r2SCAN on HSE06 geometries gives N on C's site next to a vacancy of Si in 4H-SiC (space group P63mc) (4H polytype, charge -2, spin 1/2, on the hexagonal site of C and the quasi-cubic site of Si, about C1 symmetry, nucleus: Si with 4 C at 1.84 to 1.90 Å, 1.84 Å from the atom with the most spin) a net spin on the atom (in its Voronoi cell) of 0.011 electrons. DD-PBE0 on HSE06 geometries predicts that the complex formed by a substitutional Ge atom and an interstitial Fe atom in Si (charge +1, spin 3/2, about Cs symmetry, nucleus: Si with 4 Si at 2.33 to 2.35 Å, 4.8 Å from the atom with the most spin) has a net spin on the atom (in its Voronoi cell) of 0.029 electrons. DD-PBE0 on HSE06 geometries gives interstitial O in o-HfO<sub>2</sub> (space group Pca2<sub>1</sub>, No. 29) (charge -1, spin 1/2, about C1 symmetry, nucleus: Hf with 8 O at 2.06 to 2.49 Å, 2.1 Å from the atom with the most spin) (remark: this charge is never the stable one; the electron may be partly the host's own) a net spin on the atom (in its Voronoi cell) of -0.012 electrons. PBEsol on HSE06 geometries predicts that the complex formed by a Hf-for-Si substitution and interstitial O in α-quartz O<sub>2</sub>Si (charge -1, spin 1/2, about C1 symmetry, nucleus: Si with 5 O at 1.65 to 1.79 Å, 1.79 Å from the atom with the most spin) has a net spin on the atom (in its Voronoi cell) of -0.008 electrons. PBEsol on HSE06 geometries gives interstitial Si in β-N<sub>4</sub>Si<sub>3</sub> (charge -1, spin 1/2, about Cs symmetry, nucleus: Si with 4 N at 1.83 to 1.84 Å and 1 Si at 2.28 Å, 2.28 Å from the atom with the most spin) a net spin on the atom (in its Voronoi cell) of 0.001 electrons.